With r2SCAN, we obtain for diffusion of the Si vacancy along the coincidence interface of tetragonal MoSi2(110) with bcc Ta(110) (matched at 3:7 surface cells, rotated by 24.7°, Ta strained by 1.4% and -3.1%) (remark: this method missed its lab check; an idealized interface) a defect segregation energy with respect to bulk MoSi$_2$ (negative = bound) of -0.20 eV.
Calculations on gallium-site gold (Au$_\text{Ga}$) in zincblende GaP [F$\bar{4}$3m] (charge -1, spin 1/2, about Cs symmetry, nucleus: P with 4 Ga at 2.35 to 2.37 Å, 3.84 Å from the atom with the most spin) with r²SCAN on HSE06 geometries yield a local spin population from Voronoi analysis of 0.019 electrons.
Calculations on an added Ti atom in a-In$_2$O$_3$ (in charge state +4, mean value across supercells) with HSE06 on r²SCAN geometries (remark: not checked against measurements; a learned potential made the glass; may be too low, as a lower state was found; a lower path may be missing) yield a migration barrier over 10 Å from the lowest-energy site of 2.92 eV.
With r²SCAN+rVV10, we obtain for the band of the bend of GeH bonded to Ge and two Si (2 modes per cell) at the reacting site after the step O-H* + Hf(NMe2)4 → O-Hf(NMe2)3* + HNMe2 on Si$_{0.5}$Ge$_{0.5}$(100) bearing OH at the Si end and H at the Ge end of each dimer, zigzagging along the dimer row (1.2 nm² supercell) (remark: not checked against measurements; one random arrangement of the alloy; the product may have lower forms) an out-of-plane IR intensity per cell of 0.5 km/mol.